r2SCAN+rVV10 predicts that a free-standing (111) slab of monoclinic (P21/c) Hf0.5Zr0.5O2 with 5 cation layers (alternating Hf and Zr planes, 4 H2O adsorbed per 49 Å² cell on each surface) (remark: not checked against measurements; sensitive to the arrangement of H) has an effective coordination number (ECoN) of cation layer 1 from the higher-vacuum-level surface of 6.7, an effective coordination number (ECoN) of cation layer 2 from the higher-vacuum-level surface of 6.7, an effective coordination number (ECoN) of cation layer 3 from the higher-vacuum-level surface of 6.7, an effective coordination number (ECoN) of cation layer 4 from the higher-vacuum-level surface of 6.7 and an effective coordination number (ECoN) of cation layer 5 from the higher-vacuum-level surface of 6.7. r2SCAN+rVV10 predicts that a free-standing (001) film of 6 cation layers cut from tetragonal (P42/nmc) HfO2 (indexed on a 3.6 × 3.6 × 5.2 Å cell, with 2 HCl taken up on each face per 25 Å² cell) (remark: not checked against measurements) has an effective co-ordination number of cation layer 1, counting inwards from each face and averaging the two of 6.3, an effective co-ordination number of cation layer 2, counting inwards from each face and averaging the two of 6.7 and an effective co-ordination number of cation layer 3, counting inwards from each face and averaging the two of 6.7. r2SCAN+rVV10 predicts that a slab model of the tetragonal ZrO2 (110) surface (P42/nmc, free-standing, 6 cation layers) (indices based on a 3.6 × 3.6 × 5.2 Å unit cell, 2×1 supercell, no adsorbates, symmetry imposed) (remark: not checked against measurements; keeps its phase only while its symmetry is held) has an effective co-ordination number of cation layer 1, counting inwards from each face and averaging the two of 5.3, an effective co-ordination number of cation layer 2, counting inwards from each face and averaging the two of 6.3 and an effective co-ordination number of cation layer 3, counting inwards from each face and averaging the two of 6.5.